DFT results

## NaSbTe2 (space group R-3m), temperature: 300, doping: 21
r²SCAN results
complexity factor with 10²¹ electrons per cm³ at 300 K: 1.3
ratio of the best axis's peak power factor with electrons at 300 K to the worst axis's at that doping: 1.0
complexity factor with 10²¹ holes per cm³ at 300 K: 10.8
ratio of the best axis's peak power factor with holes at 300 K to the worst axis's at that doping: 2.9